Simulation summary

Zr2Ti3Al (space group R-3m) | SevenNet-0 (machine-learned potential) (remark: without LO-TO splitting) | top zone-centre optical mode: 305 cm^-1
YInSe2 (space group R-3m) | r²SCAN | a-axis lattice constant: 4.138 angstrom | unit-cell edge length c: 23.16 angstrom | calculated density: 5.248 g/cc | avg. NN distance rNN: 2.979 angstrom
Li2IrIn (space group F-43m) | LDA | formation enthalpy: -0.3 eV atom⁻¹
MoCu (space group Pmmn), on the lattice of TaCu | SCAN+rVV10 | electronic DOS in a window of about ±0.2 eV centered on the Fermi energy: 0.721 states/eV per atom | average vF: 3.814 10⁵ m/s
Na3Li3TePo2 (space group Imm2), +2.25% uniaxial strain along [001] | r²SCAN | strain energy per atom: 1.363 meV atom⁻¹ | uniaxial stress (+ tensile, − compressive): 0.668 GPa
TiOsGa2 (space group F-43m) | LAK | electronic DOS in a window of about ±0.2 eV centered on the Fermi energy: 0.110 states/eV per atom
Re5Ga (space group Cmmm) | r²SCAN | a-axis lattice constant: 3.982 angstrom | b: 11.04 angstrom | unit-cell edge length c: 4.005 angstrom | calculated density: 18.88 g/cc | avg. NN distance rNN: 2.670 angstrom | minimum first-shell coordination distance d_min of Re: 2.622 angstrom
BiIn2SbTe6 (space group Pm) | LDA | electronic DOS in a window of about ±0.2 eV centered on the Fermi energy: 0.114 states/eV per atom
ordered Zr0.5Ti0.5PdCuIn (space group P-4m2) | SG4 | formation enthalpy: -0.5 eV atom⁻¹
HfTa3Ga2N2 (space group P3m1) | LDA (remark: doubtful: it includes the strain energy of another functional's geometry) | formation enthalpy: -0.9 eV atom⁻¹
Ti4Pt4SiGe3 (space group P-43m) | DD-r2SCANH | calculated energy gap: 1.4 eV
3R-WS2, -2.4% uniaxial strain along [1-100] | GFN1-xTB (tight binding) (remark: doubtful: it relaxed to a cell whose proportions differ from the given one's by over 8%) | min. optical phonon freq. at Γ (imag. as negative): 309.2 cm^-1
Ag3PS4 (space group P-43m), +0.5% biaxial strain in the (111) plane | PET-MAD-S 1.6 (machine-learned potential) | min. optical phonon freq. at Γ (imag. as negative): 26.61 cm^-1
CdCP2 (space group P2_1/c), on the lattice of HgCP2 | rVV10 | maximum zone-centre phonon frequency ω_max of the modelled cell: 1270 cm^-1
PtZn2Si (space group P6_3/mmc), on the lattice of PtZn2Al | HSE06 | calculated energy gap: 0.0 eV
Hf2TiTe6 (space group C2/m) | optB88-vdW (remark: doubtful: it includes the strain energy of another functional's geometry) | formation enthalpy: -0.8 eV atom⁻¹
LaHgS2 (space group Pmma) | r2SCAN+SOC | electronic DOS in a window of about ±0.2 eV centered on the Fermi energy: 0.601 states/eV per atom
Ca3AgMg2 (space group P4/mmm) | LDA | mean atomic volume: 27 A^3/atom
Fe2Si (space group P-3m1) | LDA | total magnetic moment per atom: 0.6 Bohr magnetons per atom
Ca3W2O9 (space group R-3m) | PBEsol | elastic stiffness constant C33: 200.5 GPa | elastic stiffness constant C44: 10.73 GPa | Poisson's ratio (Voigt–Reuss–Hill average): 0.372
CoPt2NiSi2 (space group R3m), -0.75% biaxial strain in the (0001) plane | PBEsol | mean atomic volume: 13 A^3/atom
ordered Ga0.2Al0.8P0.8As0.2 (space group R3m) | PBEsol+D3(BJ) | hole conductivity effective mass (directional harmonic mean): 0.323 mₑ
Hf3Rh (space group Fm-3m) | PET-OMat-S (machine-learned potential) | bulk elastic modulus: 123 GPa
Mo2PdSi3 (space group Amm2) | r²SCAN (remark: without LO-TO splitting) | top zone-centre optical mode: 316 cm^-1